* Ti₂N₂O (Cmc2₁): PBEsol electron band mass 0.91 mₑ
* VCuLi₂S₄ (P4̄2m): PBEsol electron band mass 2.02 mₑ